DFT results

## slab model of the monoclinic HfO<sub>2</sub> (110) surface (P21/c, free-standing, 8 cation layers), each face losing 1 O per 38 Å² and gaining 2 Cl for every O lost
r2SCAN+rVV10 results
remark: not checked against measurements
deviation of the cation interplanar spacing d_1,2 from its bulk value (planes indexed from the surface, averaged over the two film surfaces): -4.5 %
deviation of the cation interplanar spacing d_2,3 from its bulk value (planes indexed from the surface, averaged over the two film surfaces): 2.0 %
deviation of the cation interplanar spacing d_3,4 from its bulk value (planes indexed from the surface, averaged over the two film surfaces): -0.8 %
deviation of the cation interplanar spacing d_4,5 from its bulk value (planes indexed from the surface, averaged over the two film surfaces): 0.6 %

## slab model of the monoclinic Hf<sub>0.5</sub>Zr<sub>0.5</sub>O<sub>2</sub> (010) surface (P21/c, free-standing, 6 cation layers), cations ordered in alternating Hf and Zr planes, 1 HCl per surface, in-plane cell area 27 Å²
r2SCAN+rVV10 results
remark: not checked against measurements; sensitive to the arrangement of H
cation interlayer relaxation Δd_1,2 vs. bulk (counted from the higher-E<sub>vac</sub> surface): 0.0 %
cation interlayer relaxation Δd_2,3 vs. bulk (counted from the higher-E<sub>vac</sub> surface): 0.3 %
cation interlayer relaxation Δd_3,4 vs. bulk (counted from the higher-E<sub>vac</sub> surface): -0.2 %
cation interlayer relaxation Δd_4,5 vs. bulk (counted from the higher-E<sub>vac</sub> surface): 0.3 %
cation interlayer relaxation Δd_5,6 vs. bulk (counted from the higher-E<sub>vac</sub> surface): 0.1 %

## free-standing slab model of the anatase (I41/amd) TiO<sub>2</sub> (001) surface containing 6 cation layers, (2×2) cell, 3 HF(ads)/57 Å² on each side
r2SCAN+rVV10 results
remark: not checked against measurements
deviation of the cation interplanar spacing d_1,2 from its bulk value (planes indexed from the surface, averaged over the two film surfaces): -0.6 %
deviation of the cation interplanar spacing d_2,3 from its bulk value (planes indexed from the surface, averaged over the two film surfaces): -0.1 %
deviation of the cation interplanar spacing d_3,4 from its bulk value (planes indexed from the surface, averaged over the two film surfaces): 0.0 %

## a free-standing (001) film of 6 cation layers cut from monoclinic (P21/c) ZrO2, bare
r2SCAN+rVV10 results
remark: this method missed its lab check
deviation of the cation interplanar spacing d_1,2 from its bulk value (planes indexed from the surface, averaged over the two film surfaces): 1.8 %
deviation of the cation interplanar spacing d_2,3 from its bulk value (planes indexed from the surface, averaged over the two film surfaces): 1.5 %
deviation of the cation interplanar spacing d_3,4 from its bulk value (planes indexed from the surface, averaged over the two film surfaces): 1.3 %